Simulation summary

We ran r2SCAN+rVV10 on the band of the bend of OH bonded to Ta (mixed with the motion of the slab's own bonds; the 2nd highest in wavenumber of 3 such; 3 modes per cell) at the reacting site before the step Ta-O-H* + HfCl4 → Ta-O-HfCl3* + HCl (earlier: TaCl5 binds at O-H and loses Cl as HCl, then H2O replaces the grafted group's Cl with OH, releasing HCl (four times)) on Q³ α-cristobalite SiO2(101) surface (4.9 SiOH nm⁻²) (1.6 nm² cell) (remark: not checked against measurements; less sure, as it couples to atoms that were held) and found that its IIR per cell (E ⊥ surface) is 60 km/mol.

We ran rev-vdW-DF2 on the band of the antisymmetric Si-N stretch of N bonded to Hf and two Si (one mode per cell) at the reacting site after the step N-HfCl3* + N2H4 → N-HfCl2(NHNH2)* + HCl (earlier: HfCl4 binds at N-H and loses Cl as HCl) on β-Si3N4(0001) (NH2: 6.0 nm⁻², NH: 6.0 nm⁻²) (1.5 nm² cell) (remark: not checked against measurements; the product may have lower forms) and found that its IIR per cell (E ⊥ surface) is 47 km/mol.

When an isolated H2 molecule on a perfect, unsupported 1H-MoTe2 monolayer (in its physisorption well) is calculated with HSE06-D3(BJ) on r2SCAN+rVV10 geometries, the calculated Γ-point energy gap Eg in a supercell with 63 sheet atoms is 1.52 eV.

When the CH2NH2* → CHNH2* + H* step on a θ-CuAl2(101) slab with mixed Al/Cu termination is calculated with optB88-vdW//rev-vdW-DF2 (remark: not checked against measurements), the reaction energy at infinite separation of the adsorbed species is 0.56 eV.